Computed values

monoclinic ZnGaInO4 (space group P2/m, No. 10), Li_Zn-F_O complex, Ga and Zn ordered in rows, charge +2, spin 1, on the O site with 3 In and 1 Zn at a mean 2.12 Å, about C1 symmetry, nucleus: O with 1 Ga at 1.91 Å, 1 Li at 1.96 Å and 1 Zn at 2.03 Å, with the most spin, mean of 2 alike by PBEsol on HSE06 geometries → a_iso(¹⁷O) -10.2 MHz, anisotropic ¹⁷O hyperfine coupling constant b (A∥ = a + 2b) -36.3 MHz, electric quadrupole interaction constant eQV_zz/h of O-17 -5.62 MHz, site spin magnetisation (Voronoi-cell integration) 0.490 electrons
a 4-atom Pt cluster on bare MgO(100), unreacted with the surface by rev-vdW-DF2 (remark: the same calculation in r2SCAN+rVV10 missed its lab check; the flat form isn't level) → energy of the heaped or upright form less the flat-lying form -1.48 eV
amorphous oxide with a metal composition of In:Ga:Zn = 2:2:1, O atom (bonded to 1 In, 1 Ga and 1 Zn; 3.02 Å from the defect) at interstitial H (charge +1; as a hydroxyl; nearest metals Ga at 2.5 Å, In at 2.7 Å, Ga at 2.8 Å, Zn at 2.8 Å and In at 2.9 Å) by DFT-r2SCAN (remark: such values missed their lab check; a learned potential made the glass) → electric quadrupole coupling constant C_Q of the O-17 nucleus 3.60 MHz, asymmetry parameter of the nuclear quadrupole interaction 0.50
clean Ru(0001) surface, C atom (bonded to 3 H and C) of intact adsorbed EtOH, surface concentration Γ = 0.99 nm⁻² by r2SCAN ΔSCF on r2SCAN+rVV10 geometries → C 1s binding energy (referenced to the Fermi level, calibrated to one measured line) 284.67 eV